DFT results

bare Ru(10-10), reaction Hf(NMe2)4 → Hf(NMe2)3* + NMe2* (Hf(NMe2)4 = tetrakis(dimethylamido)hafnium) at a full inhibitor layer of (dimethylamino)trimethylsilane (bound by SiMe3(NMe2) → SiC5H14N* + ½ H2; 2.2 per nm²), 0.92 nm² cell; r2SCAN+rVV10 (remark: not checked against measurements; an unconfirmed saddle; r2SCAN+rVV10's magnetism here may be an artefact; the inhibitors move aside, over an unknown barrier); E_TS − E(separated reactants) 1.12 eV; change in transition-state energy on inhibition, inhibited minus uninhibited, most favourable site on each surface 5.13 eV
amorphous SiO2 with 4.1 OH per nm², reaction Ru(tmm)(CO)3 → Ru(tmm)(CO)2* + CO (Ru(tmm)(CO)3 = tricarbonyl(trimethylenemethane)ruthenium) at a full inhibitor layer of phenylphosphonic acid (bound by PhPO3H2 + OH* → PC6H6O3* + H2O; 3.4 per nm²), less one molecule per cell,, 1.45 nm² cell; optB88-vdW//r2SCAN+rVV10 (remark: not checked against measurements; a higher saddle may lie on the way; from a constrained structure, not a true saddle; one patch of a glass that a learned potential made; the constraint may raise the top; the slab has a lower form); E_TS − E(separated reactants) 2.28 eV; barrier height measured from the adsorbed state 3.33 eV; change in transition-state energy on inhibition, inhibited minus uninhibited, most favourable site on each surface 1.58 eV
NH₂/OH/NH-terminated amorphous Si₂N₂O (1.7, 3.4 and 3.4 groups/nm², respectively), reaction N-H* + Hf(NMe2)4 → N-Hf(NMe2)3* + HNMe2 (Hf(NMe2)4 = tetrakis(dimethylamido)hafnium) at a full inhibitor layer of (dimethylamino)trimethylsilane (bound by SiMe3(NMe2) + H* → SiC3H9* + C2H7N; 2.5 per nm²), 1.18 nm² of surface per supercell; optB88-vdW//r2SCAN+rVV10 (remark: not checked against measurements; its edge-sharing tetrahedra may be unusually reactive; one patch of a glass that a learned potential made; the slab has a lower form); E_TS − E(separated reactants) 1.09 eV; barrier height measured from the adsorbed state 2.02 eV; change in transition-state energy on inhibition, inhibited minus uninhibited, most favourable site on each surface 2.30 eV; adsorbed-product state energy with respect to the isolated reactants 0.75 eV; net reaction energy with reactants and products at infinite separation 0.81 eV
hydroxylated monoclinic ZrO2(-111), with 4.5 bridging OH per nm², carrying the product of O-H* + Ru(EtCp)(dmpd) → O-Ru(EtCp)* + Hdmpd, reaction Ru(EtCp)* + H2 → RuH* + EtCpH, 1.33 nm² of surface per supercell; ωB97M-V//r2SCAN+rVV10 (remark: not checked against measurements; a barrierless path may exist; from a constrained structure, not a true saddle); E_TS − E(separated reactants) 0.22 eV
bare Cu(100) slab, reaction Hf(NMe2)4 → Hf(NMe2)3* + NMe2* (Hf(NMe2)4 = tetrakis(dimethylamido)hafnium) at a full inhibitor layer of aniline (bound by aniline → C6H6N* + ½ H2; 3.9 per nm²), 1.01 nm² of surface per supercell; rev-vdW-DF2//r2SCAN+rVV10 (remark: not checked against measurements; a higher saddle may lie on the way; a lower path may exist; an unconfirmed saddle; the inhibitors move aside, over an unknown barrier); E_TS − E(separated reactants) 2.31 eV; barrier height measured from the adsorbed state 2.99 eV
amorphous HfO2 with 6.7 OH per nm², reaction O-H* + InMe3 → O-InMe2* + CH4 (InMe3 = trimethylindium) at a full inhibitor layer of (dimethylamino)trimethylsilane (bound by SiMe3(NMe2) + H* → SiC3H9* + C2H7N; 2.5 per nm²), less one molecule per cell,, 1.19 nm² cell; optB88-vdW//r2SCAN+rVV10 (remark: not checked against measurements; one patch of a glass that a learned potential made); E_TS − E(separated reactants) -0.39 eV; barrier height measured from the adsorbed state 0.83 eV; change in transition-state energy on inhibition, inhibited minus uninhibited, most favourable site on each surface 0.35 eV; adsorbed-product state energy with respect to the isolated reactants -1.20 eV; net reaction energy with reactants and products at infinite separation -2.02 eV
bare TiN(100), reaction [C6H6N]* + Mo(MeCp)(CO)2(NO) → [C6H6N]Mo(MeCp)(CO)(NO)* + CO (Mo(MeCp)(CO)2(NO) = dicarbonyl(methylcyclopentadienyl)(nitrosyl)molybdenum) at a full inhibitor layer of aniline (bound by aniline → C6H6N* + ½ H2; 4.5 per nm²), less one molecule per cell,, 1.78 nm² cell; r2SCAN+rVV10 (remark: not checked against measurements; from a constrained structure, not a true saddle); E_TS − E(separated reactants) 0.80 eV
bare W(110), reaction Hf(NMe2)4 → C8H23HfN4* + H* (by C-H scission; Hf(NMe2)4 = tetrakis(dimethylamido)hafnium) at a full inhibitor layer of octylphosphonic acid (bound by OctPO3H2 → PC8H18O3* + ½ H2; 5.4 per nm²), 1.48 nm² cell; rev-vdW-DF2//r2SCAN+rVV10 (remark: not checked against measurements; a surface atom is drawn up, over an unknown barrier; from a constrained structure, not a true saddle; its electronic state is in doubt); E_TS − E(separated reactants) 13.03 eV; barrier height measured from the adsorbed state 13.57 eV; change in transition-state energy on inhibition, inhibited minus uninhibited, most favourable site on each surface 16.07 eV
hydroxyl-covered hexagonal La₂O₃(0001) (OH coverage 10.0 nm⁻²), reaction [C6H6N]* + HfCl4 → Cl* + [C6H6N]HfCl3 at a full inhibitor layer of aniline (bound by aniline + OH* → C6H6N* + H2O; 3.3 per nm²), less one molecule per cell,, 1.20 nm² of surface per supercell; optB88-vdW//r2SCAN+rVV10 (remark: not checked against measurements; from a constrained structure, not a true saddle; the constraint may raise the top; the products lie above the transition state; the slab has a lower form; the surface has many forms, and lower ones may exist); E_TS − E(separated reactants) -1.20 eV
Si₀.₅Ge₀.₅(100) with Si-OH and Ge-H on every dimer, zigzagging between the two sides of the row, reaction MoF6 → MoF6* (in which the surface's Si-Ge bond parts), 1.22 nm² of surface per supercell; HSE06-D3(BJ)//r2SCAN+rVV10 (remark: r2SCAN+rVV10 missed its lab check on barriers; a spin crossing wasn't calculated; its electronic state is in doubt; one random arrangement of the alloy; the path was followed in a higher electronic state); E_TS − E(separated reactants) -0.68 eV
amorphous Al2O3 with 7.2 OH per nm², reaction O-H* + MoO2(acac)2 → O-MoO2(acac)* + Hacac (MoO2(acac)2 = bis(acetylacetonato)dioxomolybdenum) at a full inhibitor layer of (dimethylamino)trimethylsilane (bound by SiMe3(NMe2) + H* → SiC3H9* + C2H7N; 2.7 per nm²), 1.11 nm² cell; r2SCAN+rVV10 (remark: not checked against measurements; from a constrained structure, not a true saddle; one patch of a glass that a learned potential made; the slab has a lower form; the true top may be higher); E_TS − E(separated reactants) 0.35 eV; barrier height measured from the adsorbed state 1.25 eV
bare Mo(110) slab, reaction Mo(CO)6 → Mo(CO)5* + CO* at a full inhibitor layer of diethyl sulfide (bound by Et2S → C2H5S* + C2H5*; 2.6 per nm²), 1.54 nm² of surface per supercell; rev-vdW-DF2//r2SCAN+rVV10 (remark: not checked against measurements; other bonds change too; the inhibitors move aside, over an unknown barrier; the top may be a constrained point on the way into the layer); E_TS − E(separated reactants) 1.10 eV; change in transition-state energy on inhibition, inhibited minus uninhibited, most favourable site on each surface 5.72 eV
disordered RuO2 layer on Ru(0001), with 3.8 OH per nm² (a model of ruthenium's native oxide), reaction [C5H5N]* + Ru(tmm)(CO)3 → [C5H5N]Ru(tmm)(CO)2* + CO (Ru(tmm)(CO)3 = tricarbonyl(trimethylenemethane)ruthenium) at a full inhibitor layer of pyridine (bound by pyridine → pyridine*; 1.9 per nm²), 1.57 nm² cell; rev-vdW-DF2//r2SCAN+rVV10 (remark: not checked against measurements; from a constrained structure, not a true saddle; its electronic state is in doubt; one patch of a glass that a learned potential made; other bonds change too; the reference layer relaxed to a lower form; the true top may be higher); E_TS − E(separated reactants) 1.91 eV; barrier height measured from the adsorbed state 2.82 eV
OH-terminated a-MoO₃ (4.1 OH/nm²) as a model for molybdenum native oxide, reaction [C5H4N]H* + Ru(EtCp)2 → [C5H4N]Ru(EtCp)* + EtCpH (Ru(EtCp)2 = bis(ethylcyclopentadienyl)ruthenium) at a full inhibitor layer of pyridine (bound by pyridine → C5H4N* + H*; 2.0 per nm²), 1.46 nm² of surface per supercell; r2SCAN+rVV10 (remark: not checked against measurements; a structure isn't fully relaxed; from a constrained structure, not a true saddle; its electronic state is in doubt; one patch of a glass that a learned potential made); E_TS − E(separated reactants) 2.13 eV; barrier height measured from the adsorbed state 3.11 eV
amorphous Si3N4 with 4.3 F and 4.3 NH per nm², reaction Ru(PhEt)(Et-chd) → Ru(PhEt)* + Et-chd (Ru(PhEt)(Et-chd) = (1-ethyl-1,4-cyclohexadiene)(ethylbenzene)ruthenium), 1.16 nm² cell; ωB97M-V//r2SCAN+rVV10 (remark: r2SCAN+rVV10 missed its lab check on barriers; a higher saddle may lie on the way; a lower path may exist; an approximate top, which may be no true saddle; its edge-sharing tetrahedra may be unusually reactive; one patch of a glass that a learned potential made; the slab has a lower form); E_TS − E(separated reactants) 0.98 eV
bare Co(0001) slab, reaction Ru(tmm)(CO)3 → Ru(tmm)(CO)2* + CO* (Ru(tmm)(CO)3 = tricarbonyl(trimethylenemethane)ruthenium) at a full inhibitor layer of 3-hexyne (bound by hexyne → C6H9* + ½ H2; 3.4 per nm²), 1.47 nm² of surface per supercell; r2SCAN+rVV10 (remark: not checked against measurements; the top is only an upper limit; the top may be a constrained point on the way into the layer); E_TS − E(separated reactants) 2.02 eV
hydroxylated (0001) surface of wurtzite ZnO with 5.6 bridging OH groups per nm², reaction MoCl5 → MoCl4* + Cl* at a full inhibitor layer of aniline (bound by aniline + OH* → C6H6N* + H2O; 4.9 per nm²), 1.44 nm² of surface per supercell; rev-vdW-DF2//r2SCAN+rVV10 (remark: not checked against measurements; a structure isn't fully relaxed; from a constrained structure, not a true saddle; the polar slab has an unscreened field); E_TS − E(separated reactants) 6.29 eV; change in transition-state energy on inhibition, inhibited minus uninhibited, most favourable site on each surface 10.06 eV